[binary-encounter-Bethe (BEB) theory on Hartree-Fock orbitals with an ωB97M-V threshold] gaseous CoFCl, name: chlorofluorocobalt (remark: not checked against measurements; Hartree-Fock's electronic state may differ from DFT's): kiz (Maxwellian, Te = 2 eV) = 1.3e-16 m³/s, kiz (Maxwellian, Te = 3 eV) = 1.2e-15 m³/s, kiz (Maxwellian, Te = 5 eV) = 8.4e-15 m³/s, kiz (Maxwellian, Te = 10 eV) = 4.6e-14 m³/s
[optB88-vdW//r²SCAN+rVV10] amorphous TiO2 with 4.1 OH per nm², reaction [C4H12NSi]* + Ru(tmm)(CO)3 → [C4H12NSi]Ru(tmm)(CO)2* + CO (Ru(tmm)(CO)3 = tricarbonyl(trimethylenemethane)ruthenium) at a full inhibitor layer of bis(dimethylamino)dimethylsilane (bound by SiMe2(NMe2)2 + H* → SiC4H12N* + C2H7N; 2.0 per nm²), less one molecule per cell,, 1.46 nm² cell (remark: not checked against measurements; one patch of a glass that a learned potential made): reaction energy to the adsorbed products, relative to the separated reactants = 0.74 eV, overall reaction energy, separated reactants to separated products = 1.06 eV